formula	space group	case	theory	remark	result
reaction Ru(dmpd)2* → Ru(dmpd)* + dmpd* on Ru(10-15) precovered with 1.2 dmpd per nm²	-	1.69 nm² cell, dmpd: 2,4-dimethylpentadienyl	RPBE//rev-vdW-DF2	a lower path may have been missed; the saddle is mainly another motion than the bond's breaking; DFT didn't follow the whole path	energy of the transition state relative to the gas-phase reactant 1.11 eV
a shorted capacitor of tetragonal (P4mm) PbTiO3 (001) on SrO-ended SrRuO3(001) and under Ag(001)	-	17 cation planes thick, ending in TiO2, cubic perovskite SrRuO3 and fcc Ag strained to fit the film, abrupt single-domain model, polarized away from the top interface, reached by spontaneous reversal from the opposite polarity, planes counted from the interface that the polarization points away from	r²SCAN+rVV10	not checked against measurements; the top electrode is strained by up to 5.0%	out-of-plane polar cation-anion offset in cation plane 1 0.30 Å; out-of-plane polar cation-anion offset in cation plane 2 0.25 Å; out-of-plane polar cation-anion offset in cation plane 3 0.26 Å; out-of-plane polar cation-anion offset in cation plane 4 0.30 Å; out-of-plane polar cation-anion offset in cation plane 5 0.25 Å; out-of-plane polar cation-anion offset in cation plane 6 0.31 Å
wurtzite AlN	P63mc	gallium dopant on an aluminum site paired with a titanium dopant on an aluminum site (Ga_Al–Ti_Al), charge 0, spin 1/2, about C1 symmetry, nucleus: Al with 4 N at 1.87 to 1.89 Å, 3.19 Å from the atom with the most spin	HSE06	the isotropic part lacks core polarization	principal ²⁷Al hyperfine value (smallest in size) 6.80 MHz; principal ²⁷Al hyperfine value (middle in size) 7.65 MHz; principal ²⁷Al hyperfine value (largest in size) 9.63 MHz
monoclinic ZrO2	-	fluorine dopant on an oxygen site paired with a magnesium dopant on a zirconium site (F_O–Mg_Zr), most stable configuration of each charge state	DD-r²SCAN	not checked against measurements	lowest principal value of the elastic dipole (positive if it expands the crystal) (charge -1, Fermi level at the valence band top) -4.7 eV; middle principal value of the elastic dipole (positive if it expands the crystal) (charge -1, Fermi level at the valence band top) 0.0 eV; highest principal value of the elastic dipole (positive if it expands the crystal) (charge -1, Fermi level at the valence band top) 3.2 eV